Within HSE06, S on C's site next to interstitial C in C in Fd-3m (in its lowest form at each charge) is found to have a transition level above the valence band top at a hydrostatic volume change of -1.5% (+2/+1) of 0.488 eV, a transition level above the valence band top at a hydrostatic volume change of +1.5% (+2/+1) of 0.483 eV, a transition level above the valence band top at -2% biaxial strain in the (001) plane in the most favourable orientation (+2/+1) of 0.240 eV, a transition level above the valence band top at +2% biaxial strain in the (001) plane in the most favourable orientation (+2/+1) of 0.244 eV, a transition level above the valence band top at -1% strain under uniaxial stress along [110] in the most favourable orientation (+2/+1) of 0.382 eV and a transition level above the valence band top at +1% strain under uniaxial stress along [110] in the most favourable orientation (+2/+1) of 0.455 eV. Within HSE06, the Fe_Ga–F_O pair in beta-Ga2O3 in C2/m (in its lowest form at each charge) (remark: the supercell may bias an open shell's anisotropy; not checked against measurements) is found to have a transition level above the valence band top at a hydrostatic volume change of -1.5% (+1/0) of 3.053 eV, a transition level above the valence band top at a hydrostatic volume change of +1.5% (+1/0) of 2.972 eV, a transition level above the valence band top at -2% biaxial strain in the (001) plane (+1/0) of 3.117 eV, a transition level above the valence band top at +2% biaxial strain in the (001) plane (+1/0) of 2.803 eV, a transition level above the valence band top at -1% strain under uniaxial stress along [100] (+1/0) of 3.027 eV and a transition level above the valence band top at +1% strain under uniaxial stress along [100] (+1/0) of 2.996 eV. The H_i–Y_Zr pair in monoclinic O2Zr (in its lowest form at each charge) was studied in HSE06 (remark: the pair may not be bound; not checked against measurements), where its transition level above the valence band top at a hydrostatic volume change of -1.5% (0/-2) equals 4.307 eV, its transition level above the valence band top at a hydrostatic volume change of +1.5% (0/-2) equals 4.213 eV, its transition level above the valence band top at -2% biaxial strain in the (001) plane (0/-2) equals 4.299 eV, its transition level above the valence band top at +2% biaxial strain in the (001) plane (0/-2) equals 4.204 eV, its transition level above the valence band top at -1% strain under uniaxial stress along [100] (0/-2) equals 4.303 eV and its transition level above the valence band top at +1% strain under uniaxial stress along [100] (0/-2) equals 4.194 eV. The V_N–Sn_Ga pair in GaN (in its lowest form at each charge) was studied in HSE06 (remark: not checked against measurements), where its transition level above the valence band top at a hydrostatic volume change of -1.5% (+2/+1) equals 2.502 eV, its transition level above the valence band top at a hydrostatic volume change of +1.5% (+2/+1) equals 2.571 eV, its transition level above the valence band top at +2% biaxial strain in the (001) plane (+2/+1) equals 2.507 eV, its transition level above the valence band top at -1% strain under uniaxial stress along [100] in the most favourable orientation (+2/+1) equals 2.434 eV and its transition level above the valence band top at +1% strain under uniaxial stress along [100] in the most favourable orientation (+2/+1) equals 2.488 eV. Within HSE06, the Sn_Zn–Cu_Zn pair in OZn (in its lowest form at each charge) (remark: a doubtful electronic state; its two charges lie on unlike sites or axes; not checked against measurements) is found to have a transition level above the valence band top at a hydrostatic volume change of -1.5% (+2/+1) of 1.758 eV, a transition level above the valence band top at a hydrostatic volume change of +1.5% (+2/+1) of 1.742 eV, a transition level above the valence band top at -2% biaxial strain in the (001) plane (+2/+1) of 1.893 eV, a transition level above the valence band top at +2% biaxial strain in the (001) plane (+2/+1) of 1.703 eV, a transition level above the valence band top at -1% strain under uniaxial stress along [100] in the most favourable orientation (+2/+1) of 1.762 eV and a transition level above the valence band top at +1% strain under uniaxial stress along [100] in the most favourable orientation (+2/+1) of 1.715 eV. H in an interstitial position complexed with vanadium replacing Si in 4H-CSi (in its lowest form at each charge) was studied in HSE06 (remark: not checked against measurements), where its transition level above the valence band top at a hydrostatic volume change of -1.5% (+1/0) equals 1.277 eV, its transition level above the valence band top at a hydrostatic volume change of +1.5% (+1/0) equals 1.245 eV, its transition level above the valence band top at -2% biaxial strain in the (001) plane (+1/0) equals 1.205 eV, its transition level above the valence band top at +2% biaxial strain in the (001) plane (+1/0) equals 1.104 eV, its transition level above the valence band top at -1% strain under uniaxial stress along [100] in the most favourable orientation (+1/0) equals 1.202 eV and its transition level above the valence band top at +1% strain under uniaxial stress along [100] in the most favourable orientation (+1/0) equals 1.211 eV. Within HSE06, the Ti_Hf–F_O pair in HfO4Zr in Pc (an ordered alloy, in its lowest form at each charge) (remark: the supercell may bias an open shell's anisotropy; its two charges lie on unlike sites or axes; not checked against measurements) is found to have a transition level above the valence band top at a hydrostatic volume change of -1.5% (+1/0) of 3.426 eV, a transition level above the valence band top at a hydrostatic volume change of +1.5% (+1/0) of 3.328 eV, a transition level above the valence band top at -2% biaxial strain in the (001) plane (+1/0) of 3.435 eV, a transition level above the valence band top at +2% biaxial strain in the (001) plane (+1/0) of 3.351 eV, a transition level above the valence band top at -1% strain under uniaxial stress along [100] (+1/0) of 3.342 eV and a transition level above the valence band top at +1% strain under uniaxial stress along [100] (+1/0) of 3.405 eV. Within HSE06, Sc on Al's site next to interstitial N in wurtzite AlN in P63mc (in its lowest form at each charge) (remark: not checked against measurements) is found to have a transition level above the valence band top at a hydrostatic volume change of -1.5% (+1/0) of 1.708 eV, a transition level above the valence band top at a hydrostatic volume change of +1.5% (+1/0) of 1.768 eV, a transition level above the valence band top at -2% biaxial strain in the (001) plane (+1/0) of 1.769 eV, a transition level above the valence band top at +2% biaxial strain in the (001) plane (+1/0) of 1.678 eV, a transition level above the valence band top at -1% strain under uniaxial stress along [100] in the most favourable orientation (+1/0) of 1.787 eV and a transition level above the valence band top at +1% strain under uniaxial stress along [100] in the most favourable orientation (+1/0) of 1.726 eV.